First-principles data

Compound	Functional	Result
C hopping along Si¹⁺-O-Si³⁺ at a Si(110)/SiO2 interface, model A (across 26: Si-O-Si 148°) at -7.0% strain	PET-MAD (a learned potential)	formation energy relative to the atom in crystalline Si 3.27 eV; migration barrier 0.754 eV
oxygen on Zr(0001), after 1 L of O2 at 300 K	the mean of r2SCAN and BEEF-vdW	adsorption energy of the last O atoms -6.04 eV; mean O adsorption energy -6.02 eV
B substituting for Si in plane 3 (site 1, 4 Si neighbors) at the a-Ti0.33Si0.67/Si interface, sample 1	r2SCAN (VASP, relaxed)	segregation energy from the bulk -0.39 eV; shift of the electron barrier 0.385 eV; volume added by the dopant -14.1 Å³
atomic oxygen on the Ir monolayer supported on Pt/Pd(111)	RPA (VASP)	O adsorption energy at 1/4 ML -1.85 eV
a Σ9(114) grain boundary in Mo with C in hole 1 and C in hole 3 and its roomy atom taken out, in a 2-fold cell	PET-MAD (a learned potential)	segregation energy per defect -0.997 eV; boundary energy 1.74 J/m²; excess volume 0.685 Å
Ru(10-15) GB with S_i at site 1	PET-MAD (a learned potential, grain ang: 18, relaxed ang: 14)	segregation energy per defect -1.29 eV; boundary energy 1.03 J/m²; excess volume 0.461 Å
O migration along Si³⁺–BH–Sn (BH substituting for O and Sn for Si³⁺) in model D of the Si(110)/SiO2 interface (crossing 13, Si–O–Si angle 137°)	PET-MAD (a learned potential)	formation energy relative to the atom in crystalline Si -1.93 eV; energy change in the hop 1.01 eV
As for Si in the film (site 4, with 4 Co and 1 Si as neighbours) at a contact of amorphous Co0.50Si0.50 on Si, sample 2	r2SCAN (VASP, unrelaxed)	segregation energy from the bulk -0.0897 eV; shift of the electron barrier 0.0108 eV